Calculated properties

## 2H-phase MoTe$_{2}$ (P63/mmc) with 2% Nb-for-Mo substitution (dopant concentration 2.6×10²⁰ cm⁻³), bulk layered material, ordered neutral dopants, lattice constants fixed at pristine r2SCAN+rVV10 values, SOC neglected
r2SCAN on r2SCAN+rVV10 geometries results
remark: the same calculation in HSE06 missed its lab check
computed energy gap change due to doping, between the band edges of host character: -0.015 eV

## cubic yttrium(III) oxide in Ia$\bar{3}$, C-type structure, uniaxial tensile stress along [100]
r2SCAN results
remark: past the first instability in r2SCAN
volumetric strain at a tensile strain of 24.4%: 10.4 %
volumetric strain at a tensile strain of 25%: 10.0 %

## a regular Hf-O bond near the interface of HfO2 on Si(001), 1.7 Å into the amorphous HfO2 from interface 1, the upper (001) face of Si against HfO2, total charge 0, reaction: among the atoms of Hf-O + HF, a step that breaks Si-O, O-Hf, O-H and Hf-F and forms Si-F, O-H and O-Hf
r2SCAN results
remark: one path at one site in one model; an end point may not be fully relaxed; not checked against measurements
E$_{IS}$ − E(site⁰) − E(HF, gas): -0.88 eV
energy of the final state with respect to the neutral site plus free HF: 0.61 eV

## Hf at the [1$\bar{1}$00](11$\bar{2}$2) STGB in hcp Ru (tilt axis [1$\bar{1}$00], boundary plane (11$\bar{2}$2)), solute concentration at the boundary of 1 atom/0.95 nm²
PBEsol results
remark: the same calculation in r2SCAN missed its lab check
segregation energy at the most stable site, relative to a substitutional site in bulk Ru (negative = favorable segregation): -0.57 eV

## gas-phase dissociative electron attachment e⁻ + VCl3(OSiMe3) → VCl2(OSiMe3)⁻ + Cl
ωB97M-V//ωB97X-D3(BJ) results
remark: not checked against measurements; far from the other functionals
thermochemical reaction threshold ΔE(0 K): 0.69 eV

## amorphous Ga-Zn oxide (Ga:Zn = 1:5), O atom (bonded to 1 Ga and 3 Zn; 3.95 Å from the defect) at an O vacancy holding one H (charge +1; as H on metal; the missing O was bonded to 1 Ga and 3 Zn; nearest metals Ga at 1.8 Å, Zn at 2.1 Å, Zn at 2.6 Å, Zn at 2.8 Å and Ga at 3.2 Å)
r2SCAN results
remark: such values missed their lab check; a learned potential made the glass
¹⁷O quadrupolar coupling constant C_Q: -2.39 MHz
η (EFG): 0.22

## amorphous indium-gallium oxide (2:1 In:Ga), O atom (neighbours Ga at 1.94 Å (which has 5 O), Ga at 2.07 Å (5 O), In at 2.08 Å (5 O), In at 2.36 Å (6 O)), pristine structure from quench run 4, 1 eV line broadening, absolute energy scale set by the measured peak of ZnO
r2SCAN with half a core hole results
remark: not checked against measurements; a learned potential made the glass
O K-edge absorption cross section at the 1st of 3 peaks: 0.98 Mb
X-ray absorption cross-section σ at the 2nd of 3 O K-edge peaks: 0.77 Mb
O K-edge XANES peak cross-section (peak 3 of 3): 1.16 Mb

## OsAl in Pm-3m, Au on Os's site
r2SCAN results
remark: not checked against measurements
defect formation energy of dissolved Au, chemical potentials fixed by bulk Au and bulk Os: -0.27 eV

## sublimation In2(C12H26N2O2)2(Me)2(s) → In2(C12H26N2O2)2(Me)2(g) (C12H26N2O2 has SMILES CN(C)CCN(CC(C)(C)[O-])CC(C)(C)[O-]), molecular solid, P21/c, 2 f.u. per primitive cell, assumed isostructural with the aluminum analogue
PBE0-D4//rev-vdW-DF2 results
remark: the same calculation in rev-vdW-DF2 missed its lab check on differences between like compounds
vibrationless sublimation energy Δ$_{sub}$E at 0 K: 148.7 kJ mol⁻¹
subl. enthalpy (298 K, ΔE$_{static}$ − 2RT approximation): 143.8 kJ mol⁻¹
D4 dispersion contribution to the static sublimation energy: 168.9 kJ mol⁻¹

## hydroxylated (101) face of α-cristobalite SiO$_{2}$ with 4.9 OH nm⁻² present as single silanols, band of the O-H stretch of hydrogen-bonded OH bonded to Ge (one mode per cell) at the reacting site after the step Ge-O-H* + HfCl4 → Ge-O-HfCl3* + HCl (earlier: GeCl4 binds at O-H and loses Cl as HCl, then H2O replaces the grafted group's Cl with OH, releasing HCl (three times)), 1.6 nm² surface cell
PBEsol results
remark: the product may have lower forms
mean internuclear distance r of the bonds taking part in the stretch: 1.013 angstrom

## amorphous indium gallium zinc oxide with an atomic ratio of In:Ga:Zn = 2:1:3, Zn atom (neighbours O at 1.90, 1.93, 1.98 and 2.43 Å; nearest metal Zn at 2.82 Å; 3.81 Å from the defect) at an O vacancy (charge +2; the missing O was bonded to 2 Ga and 1 Zn; nearest metals Ga at 1.4 Å, Zn at 2.2 Å, Ga at 2.5 Å, Zn at 2.7 Å and Zn at 2.8 Å)
LAK on r2SCAN geometries results
remark: such values missed their lab check; a learned potential made the glass; includes a lasting rearrangement of the glass
C_Q (e²qQ/h) of ⁶⁷Zn: 34.1 MHz
η (EFG): 0.69

## HfSiO4 in I41/amd, P on Si's site next to P on Si's site, charge +1, spin 1/2, about C1 symmetry
r2SCAN on HSE06 geometries results
remark: this charge is never the stable one
net unpaired spin on all hafnium atoms combined: 0.05 electrons
net unpaired spin on all oxygen atoms combined: 0.47 electrons
net unpaired spin on all phosphorus atoms combined: 0.48 electrons
net unpaired spin on all silicon atoms combined: 0.01 electrons